[RPBE] AlFeP2S6, sheet (remark: doubtful: it includes the strain energy of another functional's geometry): enthalpy of mixing from the two-dimensional end members FePS3 and AlPS3 of the same structure type = -64.40 meV per atom